Computed values

B for Si in the film (site 11, with 7 Ti and 2 Si as neighbours) at a contact of amorphous Ti0.50Si0.50 on Si, sample 7 by r2SCAN (VASP, relaxed, k points: 4) => segregation energy from the bulk -0.42 eV, shift of the electron barrier -0.046 eV, volume added by the dopant -12.6 Å³
P-doped a-Ti0.62(Si,Ge)0.38/Si0.5Ge0.5 contact sample 2 (dopant on Si site 1, plane 3, coordination: 1 Ge + 3 Si) by HSE06 + SOC => segregation energy from the bulk -0.89 eV, shift of the electron barrier -0.520 eV